monoclinic RhMnS<sub>4</sub> (P2<sub>1</sub>/c) by DFT (LDA) => formation energy -0.93 eV/atom
trigonal Sb<sub>3</sub>Al<sub>3</sub>N<sub>2</sub>As<sub>4</sub> (P3m1) by DFT-PBEsol => formation energy 0.06 eV/atom
triclinic ScInGeSiO<sub>7</sub> (P1) by RPBE (remark: doubtful: it includes the strain energy of another functional's geometry) => formation energy -2.16 eV/atom
Y2S2Te (I41md) by DFT-PBE => formation energy -1.52 eV/atom